AuCu3-type Pt3Nd was studied in r2SCAN, where its formation energy from the elements equals -0.91 eV atom⁻¹. Within r2SCAN+rVV10, Ba2Sc2O5 in Ima2 is found to have a formation energy from the elements of -3.47 eV atom⁻¹. Within r2SCAN+D4, 1T-IrTe2 is found to have a formation energy from the elements of -0.31 eV atom⁻¹. Rh5Ge3 in Pbam was studied in r2SCAN, where its formation energy from the elements equals -0.47 eV atom⁻¹. tetragonal ordered CdGe0.5Si0.5N2 in I-4 was studied in r2SCAN, where its formation energy from the elements equals -0.41 eV atom⁻¹. Within rev-vdW-DF2, orthorhombic Bi3Ag in Cmcm is found to have a formation energy from the elements of 0.10 eV atom⁻¹. cubic ordered PbZr0.875Ti0.125O3 in Pm-3m was studied in r2SCANh, where its formation energy from the elements equals -2.63 eV atom⁻¹. Within r2SCAN, orthorhombic ReZrSi in Pnma is found to have a formation energy from the elements of -0.70 eV atom⁻¹.